Sn (space group Fm-3m), (111) surface, 8.2 Å film | r2SCAN meta-GGA | surface energy: 0.3 J/m2 [measured: Sn (I41/amd): mean surface energy 0.69 J/m²]
(010)-oriented orthorhombic ordered W0.75Mo0.25 surface (space group Immm, orthorhombic), thickness t = 4.5 Å | SevenNet-l3i5 (machine-learned potential) | surface energy: 3.0 J/m2
AlIn (space group P4/mmm), (101) surface, 7.7 Å film | DFT (PBE) | surface energy: 0.4 J/m2
(010)-oriented orthorhombic ZrMoP2 surface (space group Imm2, orthorhombic), thickness t = 3.4 Å | DFT (PBEsol) | surface energy: 2.2 J/m2
AgCuAl2 (space group P-6m2), (11-20) surface, 4.3 Å film | EAM (force field) | surface energy: 1.3 J/m2
(010)-oriented orthorhombic GaAl2P3 surface (space group Imm2, orthorhombic), thickness t = 5.8 Å | DFT (PBEsol) | surface energy: 1.1 J/m2
CdZnSe2 (space group P3m1), (11-20) surface, 8.3 Å film | PET-MAD-S 1.6 (machine-learned potential) | surface energy: 0.3 J/m2
B2 CoAl (space group Pm-3m), (110) surface, 10.1 Å film | r2SCAN meta-GGA (remark: doubtful: it includes the strain energy of another functional's geometry) | surface energy: 2.5 J/m2
(110)-oriented orthorhombic Cs2SnBr2I4 surface (space group Imm2, orthorhombic), thickness t = 6.9 Å | PET-OMat-S (machine-learned potential) | surface energy: 0.0 J/m2
(11-20)-oriented trigonal ordered Sc0.5Ga0.5N surface (space group P3m1, trigonal), thickness t = 6.8 Å | DFT (PBEsol) (remark: doubtful: it includes the strain energy of another functional's geometry) | surface energy: 1.5 J/m2
(110)-oriented orthorhombic PtPdSi2 surface (space group Pmc2_1, orthorhombic), thickness t = 9.2 Å | DFT (PBE) | surface energy: 1.1 J/m2
(100)-oriented orthorhombic NiSi surface (space group Pmmn, orthorhombic), thickness t = 10.4 Å | vdW-DF-C09 (remark: doubtful: it includes the strain energy of another functional's geometry) | surface energy: 2.1 J/m2
(001)-oriented body-centered tetragonal In surface, thickness t = 20.2 Å | r2SCAN meta-GGA | surface energy: 0.4 J/m2 [measured: In (I4/mmm): mean surface energy 0.63 J/m² (generally measured just below the melting point)]
(100)-oriented orthorhombic Cd2Hg2ZnS5 surface (space group Imm2, orthorhombic), thickness t = 4.1 Å | PET-OMat-S (machine-learned potential) | surface energy: 0.2 J/m2
(100)-oriented matlockite PbFCl surface, thickness t = 4.1 Å | RPBE | surface energy: 0.1 J/m2
(11-20)-oriented rhombohedral ordered ZnS0.5Te0.5 surface (space group R3m, rhombohedral), thickness t = 8.1 Å | revTPSS (remark: doubtful: it includes the strain energy of another functional's geometry) | surface energy: 0.2 J/m2
(110)-oriented 3C-GaP surface, thickness t = 3.8 Å | DFT (PBEsol) | surface energy: 0.7 J/m2 [measured: surface energy 1.9 J/m² (zinc-blende, (110) face)]
Tl2SnCl6 (space group Fm-3m), (111) surface, 17.8 Å film | DFT-LDA | surface energy: 0.1 J/m2
(110)-oriented chalcopyrite ZnSnAs2 surface, thickness t = 6.2 Å | PET-OMAD-S+D3(BJ) (machine-learned potential) | surface energy: 0.9 J/m2
(001)-oriented monoclinic CaAgZn surface (space group C2/m, monoclinic), thickness t = 21.1 Å | PET-OMat-S (machine-learned potential) | surface energy: 0.5 J/m2
(11-20)-oriented rhombohedral SnGe4SeTe4 surface (space group R3m, rhombohedral), thickness t = 6.3 Å | DFT (PBEsol) | surface energy: 0.4 J/m2
(010)-oriented orthorhombic ordered W0.5Mo0.5 surface (space group Cmmm, orthorhombic), thickness t = 6.7 Å | DFT (PBE) | surface energy: 3.2 J/m2
(110)-oriented tetragonal SnP surface, thickness t = 8.1 Å | PBEsol+D3 (remark: doubtful: it includes the strain energy of another functional's geometry) | surface energy: 0.9 J/m2
antifluorite Mg2Sn (space group Fm-3m), (111) surface, 11.8 Å film | DFT-LDA (remark: doubtful: it includes the strain energy of another functional's geometry) | surface energy: 0.5 J/m2